With r2SCAN meta-GGA, we obtain for Mg2RuAl (space group P63/mmc) a formation energy per atom of -0.22 eV/atom. Calculations on Ag2Ga2SSe3 (space group No. 5) with SG4 yield a formation energy per atom of -0.41 eV/atom.